bare (110)-oriented tungsten surface, ordered monolayer of the sulfonic acid C18H38O3S (R-SO3H → RSO3* + ½ H2, R = octadecyl), molecular coverage 4.04 nm⁻², 2 per periodic cell by rev-vdW-DF2 => number of tail bonds in the gauche conformation 0 per cell, mean number of adsorbate–substrate bonds 3 per molecule, mean O_ads–W_surf bond length 2.26 Å
bare Ir(111), ordered monolayer of the thiol C10H5F17S (R-SH → RS* + ½ H2, R = 1H,1H,2H,2H-perfluorodecyl), 2.62 molecules per nm², 1 per cell by rev-vdW-DF2 => number of tail bonds in the gauche conformation 0 per cell, mean number of adsorbate–substrate bonds 3 per molecule, mean S_ads–Ir_surf bond length 2.56 Å
adsorbate-free RuO2(110), ordered monolayer of the thiol C12H26S (R-SH → RS* + H*, R = dodecyl, H* on a surface anion), molecular coverage 5.1 nm⁻², 2 per periodic cell by rev-vdW-DF2 (remark: r2SCAN+rVV10's magnetism here may be an artefact; a packing that reacted further is lower, so the layer may not last; without spin, though the layer may be magnetic) => number of tail bonds in the gauche conformation 0 per cell, mean number of adsorbate–substrate bonds 1 per molecule, mean S_ads–Ru_surf bond length 2.32 Å
bare (111)-oriented silver surface, ordered monolayer of the thiol C11H24OS (R-SH → RS* + ½ H2, R = 11-hydroxyundecyl), molecular coverage 3.97 nm⁻², 2 per periodic cell by rev-vdW-DF2 (remark: without the metal adatoms that real thiolates bind) => number of tail bonds in the gauche conformation 0 per cell, mean number of adsorbate–substrate bonds 2.5 per molecule, mean S_ads–Ag_surf bond length 2.58 Å
(0001) face of 4H-SiC fully covered with OH, one on each surface Si atom, ordered monolayer of the aminosilane C15H35NOSi (O-H* + R-SiMe2(NMe2) → O-SiMe2R* + HNMe2, R = 11-hydroxyundecyl), molecular coverage 2.04 nm⁻², 1 per periodic cell by rev-vdW-DF2 (remark: on the hexagonally stacked one of this polytype's two terraces; the reference surface relaxed to a lower form) => number of tail bonds in the gauche conformation 0 per cell, mean number of adsorbate–substrate bonds 1 per molecule, bond distance between the adsorbate Si and the surface O 1.68 Å
adsorbate-free NiAl(110), ordered monolayer of the thiol C6H5F9S (R-SH → RS* + ½ H2, R = 1H,1H,2H,2H-perfluorohexyl), molecular coverage 3.46 nm⁻², 2 per periodic cell by rev-vdW-DF2 => number of tail bonds in the gauche conformation 0 per cell, mean number of adsorbate–substrate bonds 3 per molecule, mean S_ads–Ni_surf bond length 2.27 Å, mean S_ads–Al_surf bond length 2.70 Å
bare WC(0001), ending in W, ordered monolayer of the thiol C12H26S (R-SH → RS* + ½ H2, R = dodecyl), molecular coverage 3.9 nm⁻², 2 per periodic cell by rev-vdW-DF2 => number of tail bonds in the gauche conformation 0 per cell, mean number of adsorbate–substrate bonds 3 per molecule, mean S_ads–W_surf bond length 2.51 Å
bare tetragonal SrTiO3(001), SrO-ended, ordered monolayer of the alcohol C8H18O (R-OH → RO* + H*, R = octyl, H* on a surface anion), molecular coverage 3.3 nm⁻², 1 per periodic cell by rev-vdW-DF2 => number of tail bonds in the gauche conformation 0 per cell, mean number of adsorbate–substrate bonds 2 per molecule, mean O_ads–Sr_surf bond length 2.56 Å
unpassivated (110) face of rutile-structured SnO2, ordered monolayer of the phosphonic acid C12H27O3P (R-PO(OH)2 → RPO3H* + H*, R = dodecyl, H* on a surface anion), molecular coverage 3.11 nm⁻², 2 per periodic cell by rev-vdW-DF2 (remark: sensitive to the slab's thickness; a proton has passed between the heads, so the equation gives their average form) => number of tail bonds in the gauche conformation 0 per cell, mean number of adsorbate–substrate bonds 1.5 per molecule, mean O_ads–Sn_surf bond length 2.10 Å
bare (111)-oriented rhodium surface, ordered monolayer of the amine C18H39N (R-NH2 → RNH2*, R = octadecyl), molecular coverage 4.02 nm⁻², 1 per periodic cell by rev-vdW-DF2 => number of tail bonds in the gauche conformation 0 per cell, mean number of adsorbate–substrate bonds 1 per molecule, bond distance between the adsorbate N and the surface Rh 2.15 Å
pristine Ta-terminated θ-TaN (0001) surface, ordered monolayer of the thiol C4H10S (R-SH → RS* + ½ H2, R = butyl), molecular coverage 3.84 nm⁻², 2 per periodic cell by rev-vdW-DF2 => number of tail bonds in the gauche conformation 0 per cell, mean number of adsorbate–substrate bonds 3 per molecule, mean S_ads–Ta_surf bond length 2.55 Å
bare (110)-oriented molybdenum surface, ordered monolayer of the carboxylic acid C12H22O2 (R-COOH → RCOO* + ½ H2, R = undec-10-enyl), molecular coverage 3.58 nm⁻², 1 per periodic cell by rev-vdW-DF2 (remark: a carboxylate has bent over, and binds through its carbon too) => number of tail bonds in the gauche conformation 0 per cell, mean number of adsorbate–substrate bonds 6 per molecule, mean O_ads–Mo_surf bond length 2.17 Å, mean C_ads–Mo_surf bond length 2.42 Å